HSE run on zincblende gallium(III) arsenide, vacancy–B complex (Vac_Ga–B_Ga), charge -2, spin 1/2, about Cs symmetry, nucleus: As with 1 B at 2.16 Å and 3 Ga at 2.49 Å, 3.48 Å from the atom with the most spin finished: arsenic-75 quadrupolar coupling constant CQ = 31.8 MHz, quadrupole asymmetry parameter = 0.31, spin-up minus spin-down electron count in the atom's Voronoi cell = 0.038 electrons, site-projected net spin of s character (PAW sphere) = 0.003 electrons, spin-up minus spin-down p occupation in the atom's PAW sphere = 0.021 electrons, integrated d spin density inside the atomic PAW sphere = 0.001 electrons